Calculated properties

Task: estimate the PET-MAD-S 1.6 (machine-learned potential) result for Li₃Cu₇ (space group C2/m).
Answer: bulk modulus B_0 91 GPa

Task: estimate the HSE12 result for Cu₂ZnGeS₂Te₂ (space group C2).
Answer: calculated min. direct gap 1.346 eV

Task: estimate the r²SCAN result for ZrPd6Ga (space group Cmmm) (Cmmm order).
Answer: formation energy per atom -0.67 eV/atom

Task: estimate the PBEsol result for Hf₂TiSiO₈ (space group P2/m) (at a pressure of 9 GPa).
Answer: hole effective mass (harmonic mean over directions) 1.808 m0

Q: What does HSE06 give for Rb₂BaIrO₄ (space group P-4m2)?
A: The volume is 19.1 Å3/atom.

Q: What does r²SCAN give for LiAgB2S4 (space group I-4) (+2.25% shear strain between [110] and [001])?
A: The calculated band gap is 2.35 eV.

Task: estimate the HISS result for CoPd₂CuSn₄ (space group P3m1) (lattice fixed to that of CoAu₂CuSn₄).
Answer: density of states N(E) averaged over approximately E_F ± 0.2 eV 0.427 states/eV per atom

Task: estimate the r²SCAN+D3(BJ) result for C10H8N6 (space group P21/c) (remark: doubtful).
Answer: hole effective mass (harmonic mean over directions) 3.198 m0

Q: What does PBEsol give for ScAu₆Zn (space group C2/m) (P4/mmm ordering)?
A: The density of states N(E) averaged over approximately E_F ± 0.4 eV is 0.499 states/eV per atom.

Q: What does HSE06 give for LaGaWO₆ (space group P312)?
A: The volume is 13.2 Å3/atom.

Q: What does HSE06 give for LuCu₆N₈ (space group Fm-3m)?
A: The calculated band gap is 0.00 eV.

Q: What does LDA (VWN) give for ZrCo₅ (space group P6/mmm) (remark: doubtful: it includes the strain energy of another functional's geometry)?
A: The energy per atom referenced to the F-43m structure is 12.73 meV per atom.

Q: What does HSE06 give for Be2SnPbBi4 (space group I-4) (remark: doubtful: it includes the strain energy of another functional's geometry)?
A: The formation energy per atom is 0.18 eV/atom.

Q: What does r²SCAN give for ZnTe (space group F-43m) ([110], [001] shear strain component = +2.25%)?
A: The calculated min. direct gap is 1.720 eV.
Experiment gives unstrained ZnTe (zincblende, F-43m) a band gap of 2.28 eV (300 K).

Task: estimate the HSE06 result for Sr₃MgO (space group Pm-3m) (remark: doubtful: it includes the strain energy of another functional's geometry).
Answer: formation energy per atom -1.06 eV/atom

Q: What does OFR2 give for CaPtGa6 (space group P4/mmm) (+1% biaxial strain in the (001) plane, other dimensions held)?
A: The density of states N(E) averaged over approximately E_F ± 0.2 eV is 0.281 states/eV per atom.

Q: What does EAM (force field) give for CoCu (space group P-3m1) (remark: without LO-TO splitting)?
A: The highest Γ-point phonon frequency is 304 cm^-1.

Task: estimate the r²SCAN result for Ni₅Si (space group P-62m) (+1.5% [11-20] uniaxial strain).
Answer: mean transverse normal strain -0.496 %

Q: What does rev-vdW-DF2 give for ordered FeS₀.₂₅Te₀.₇₅ (space group P4mm)?
A: The net spin moment is 0.54 μ_B/atom.

Q: What does RPA@PBEsol give for ScIrCoSn (space group F-43m) (remark: doubtful: it includes the strain energy of another functional's geometry)?
A: The formation energy per atom is -0.60 eV/atom.

Q: What does PBEsol+SOC give for Co₃Pd₂ (space group P4/mmm) (lattice fixed to that of Co₃Ni₂)?
A: The density of states N(E) averaged over approximately E_F ± 0.2 eV is 0.961 states/eV per atom, the maximum local spin moment is 1.720 μ_B and the maximum absolute m_orb over all atomic sites is 0.082 μ_B.

Task: estimate the GFN1-xTB (tight binding) result for ordered Sn₀.₂Si₀.₈C (space group Cm).
Answer: conduction-band effective mass 0.43 m0

Q: What does PBEsol give for Cs2NaVI6 (space group P-3m1)?
A: The formation energy per atom is -1.24 eV/atom.

Task: estimate the PET-MAD-S 1.6 (machine-learned potential) result for Pt₃AuSb₈ (space group R-3).
Answer: formation energy per atom -0.40 eV/atom